Computed values

When *CH3CH2NHCH3 → *CH3CHNHCH3 + *H over Ru(0001) is calculated with rev-vdW-DF2 (remark: this method missed its lab check), the E_a from the adsorbed reactant is 0.55 eV and the apparent activation energy relative to the gas-phase reactant is -0.87 eV.
We ran r2SCAN+rVV10//rev-vdW-DF2 on the reaction Rh(acac)(CO)2* → Rh(CO)2* + acac* on Rh(111) precovered with 23.5 B per nm² (1.57 nm² cell, acac: acetylacetonate) (remark: the same calculation in rev-vdW-DF2 missed its lab check on clean surfaces' barriers; the surface itself rearranges; the layer has a lower arrangement that the search missed; the saddle has no imaginary mode on a rigid slab; the search may have missed a lower arrangement of the layer; the slab's lower magnetic state isn't used) and found that its E_a from the adsorbed reactant is 2.32 eV.
When *SiH2 → *SiH + *H over Mo(321) is calculated with r2SCAN+rVV10//rev-vdW-DF2 (remark: the same calculation in rev-vdW-DF2 missed its lab check; the saddle is mainly another motion than the bond's breaking), the E_a from the adsorbed reactant is 0.17 eV.
When *H2O → *OH + *H over Ir(111) is calculated with rev-vdW-DF2 (remark: this method missed its lab check), the E_a from the adsorbed reactant is 0.79 eV and the apparent activation energy relative to the gas-phase reactant is 0.26 eV.